First-principles data

triclinic Zn2Cd3HgS4Se2 [P1]; DFT-r2SCAN; hole mass (harmonic mean over directions) 0.305 m_e; energy of mixing from Cd3Hg3S4Se2 and Zn3Cd3S4Se2 in the P1 structure -4.814 meV/atom
monoclinic ordered W0.5Mo0.5S0.5Se1.5 [P2/m]; optB88-vdW; hole mass (harmonic mean over directions) 0.976 m_e
trigonal MgPb2S2Se [P3m1]; r²SCAN+rVV10; hole mass (harmonic mean over directions) 0.232 m_e
orthorhombic Ca2GeO4 [Fddd]; DFT-PBEsol; hole mass (harmonic mean over directions) 1.559 m_e; shear modulus (Hill average) 43.06 GPa; Young's modulus (Hill average) 112.7 GPa; Poisson's ratio (Hill average) 0.309; longitudinal speed of sound in a polycrystal 6.465 km/s; transverse speed of sound in a polycrystal 3.399 km/s
trigonal ordered Mg0.25Cd0.25Zn0.5Te [P3m1]; DFT (LDA); hole mass (harmonic mean over directions) 0.222 m_e
monoclinic PbN3Br [P2_1/m]; DFT-HSE06; hole mass (harmonic mean over directions) 1.303 m_e
BiAs5Sb2Se4Te8 [Pm]; r²SCAN+D3(BJ) (remark: doubtful: the gap is so narrow that the bands may be inverted); hole mass (harmonic mean over directions) 0.194 m_e
monoclinic SrMg5Se2S4 [C2]; DFT-HSE06; hole mass (harmonic mean over directions) 0.498 m_e; energy of mixing from SrMg5Se6 and SrMg5S6 in the C2/m structure 10.70 meV/atom